Calculated properties

AlInCdS4, sheet, bilayer, parallel stacking, S over S / RPBE+D3 (remark: doubtful) / E_vac − E_VBM 4.97 eV
Al2SeS, sheet, two layers, turned 180°, Se over S / PW91 (remark: doubtful) / E_vac − E_VBM 5.98 eV
BiSbTe3, sheet, bilayer, parallel stacking, Te over Sb / r²SCAN+D4 (remark: doubtful) / E_vac − E_VBM 4.88 eV
GaS, sheet, bilayer, parallel stacking, S over S / HSE06@PBE / E_vac − E_VBM 6.55 eV
MoTe2, sheet / LDA / E_vac − E_VBM 5.10 eV
Ga2TeSe, sheet / HSE06 (remark: doubtful) / E_vac − E_VBM 5.90 eV
WSTe, sheet / PBE (remark: doubtful) / E_vac − E_VBM 4.24 eV
WTe2, sheet, bilayer, 180° twist, Te on top of W / rev-vdW-DF2 / E_vac − E_VBM 4.91 eV